an antiparallel bilayer of Sb2Te3 midway between AbCaB CbAcB and AbCaB AcBaC stacking, sites lettered from the bottom, anions in capitals | DFT-LDA (remark: not checked against measurements) | energy relative to AbCaB CbAcB stacking: 43.11 meV per unit cell | vertical separation between the closest atomic planes of neighboring layers: 2.899 angstrom